At the PBEsol level, Ag₄Sn (110) (space group #87) (film 13.8 angstroms in thickness) shows a mean density of states in a window of roughly ±0.2 eV centred on EF of 0.313 states/eV per atom.
According to v2-sregTM, Sr₂PtSn₆ (101̄0) (space group #164) (film 11.6 angstroms in thickness) (remark: doubtful) has a mean density of states in a window of roughly ±0.2 eV centred on EF of 0.389 states/eV per atom.
At the HISS level, Mn₃B₂ (101) (space group #127) (film 6.4 angstroms in thickness) shows a mean density of states in a window of roughly ±0.2 eV centred on EF of 0.231 states/eV per atom, a spin polarization near the Fermi level of -2.43 % and a maximum atom-resolved spin moment of 3.842 μ_B.
At the HSE06 level, MgIrGe (001) (space group #129) (film 12.3 angstroms in thickness) shows a mean density of states in a window of roughly ±0.2 eV centred on EF of 0.367 states/eV per atom.